DFT results

HSE06 predicts that Ti on Al's site near the interface of amorphous Al2O3 on amorphous InGaZnO4 (0.5 Å into the amorphous Al2O3 from interface 2, at a site bonded to 4 O, Fermi level at the VBM of amorphous InGaZnO4, against hcp Ti and fcc Al) (remark: one site in one model; a hybrid's energy for a metal is a doubtful reference; not checked against measurements) has an E_f (q = +1) of -2.94 eV and an E_f (q = 0) of 0.83 eV.